Calculated properties

- amorphous HfO2 with 6.7×10¹⁴ OH/cm², H2O adsorbed on a full inhibitor layer of ethanethiol (bound by EtSH + OH* → C2H5S* + H2O; 3.3 per nm²), 1.19 nm² periodic slab model: r2SCAN+rVV10 (remark: one patch of a glass that a learned potential made; the reference surface relaxed to a lower form) entropy of adsorption in the harmonic approximation at 250 °C and 1 bar -143 J/(mol K)
- Si(100)-(2×1) with two H per dimer, one on each dimer atom, MoO2Cl2 adsorbed, 1.18 nm² periodic slab model: r2SCAN+rVV10 (remark: a lower, reacted state exists) entropy of adsorption in the harmonic approximation at 250 °C and 1 bar -163 J/(mol K)
- β-Si3N4(0001) with 6.0 OH and 6.0 NH per nm², trimethoxy(propyl)silane adsorbed, 1.50 nm² cell: r2SCAN+rVV10 (remark: the slab has a lower form) entropy of adsorption in the harmonic approximation at 250 °C and 1 bar -218 J/(mol K)